Calculated properties

Crystal  Method  Remark  Bond strength (BDE, 0 K) [eV]
gas-phase HfOBr₂ fragmenting into HfOBr and atomic bromine  CCSD(T)//ωB97X-D3(BJ)  not checked against measurements  4.32